DFT results

RPBE on r2SCAN geometries predicts that Zr_Ru substitutional defect in amorphous Ru72B28 (averaged over the different sites) (remark: the same calculation in r2SCAN missed its lab check; a learned potential made the glass; some hops don't start from their lowest state; only 1 site gave a value; sites were chosen for an easy hop of the host's atom) has an activation energy of the vacancy hop relative to Ru's own (barrier difference less binding) of -1.53 eV. RPBE on r2SCAN geometries predicts that Li_Ru substitutional defect in amorphous Ru50Ti50 (averaged over the different sites) (remark: the same calculation in r2SCAN missed its lab check; a learned potential made the glass; only 2 sites gave a value; sites were chosen for an easy hop of the host's atom) has an activation energy of the vacancy hop relative to Ru's own (barrier difference less binding) of -0.07 eV.